Li8ZrSnO8 [Amm2]; HSE06 hybrid DFT; calculated electronic band gap: 5.04 eV
Gd4PtHg2Ga [Pmmm], -2.25% uniaxial strain along [010]; HISS; calculated electronic band gap: 0.00 eV